nitrided SiO2 on the 4H-SiC{0001} faces, Si atom (bonded to 2 O at 1.65 to 1.67 Å, 1 N at 1.77 Å and 1 Si at 2.32 Å; 1.5 Å from the defect's centre; 2.4 Å into the amorphous SiO2 from the interface at the Si face (0001) of 4H-SiC) at an O vacancy (charge 0; 3.0 Å into the amorphous SiO2 from the interface at the Si face (0001) of 4H-SiC) in a stack | HSE06 (remark: one small model of the interface) | ground-state IAO charge of Si 1.28 e
SiO2 on Si0.75Ge0.25(001) biaxially strained to the Si lattice constant, Si atom (bonded to 1 H at 1.59 Å, 2 Si at 2.36 to 2.38 Å and 1 Ge at 2.38 Å; bonded to the added H; 3.0 Å into the Si0.75Ge0.25 from the interface) at interstitial H (charge +1; 3.8 Å into the Si0.75Ge0.25 from the interface) in a stack | HSE06 (remark: one small model of the interface; the alloy is an ordered stand-in) | ground-state IAO charge of Si 0.24 e
SiO2/Si(110) (model 2), Si atom (bonded to 4 O at 1.53 to 1.69 Å; 1.5 Å from the defect's centre; 3.0 Å into the amorphous SiO2 from the interface) at an O dangling bond (backed by one Si) (charge -1; 3.6 Å into the amorphous SiO2 from the interface) in a stack | HSE06 (remark: one small model of the interface) | ground-state IAO charge of Si 1.71 e
Hf0.5Zr0.5O2/SiO2/Si(001), Si atom (bonded to 4 O at 1.60 to 1.63 Å; 2.5 Å into the amorphous SiO2 from the SiO2/Hf0.5Zr0.5O2 interface nearest the channel's upper face) in a stack | HSE06 (remark: one small model of the interface) | ground-state IAO charge of Si 1.83 e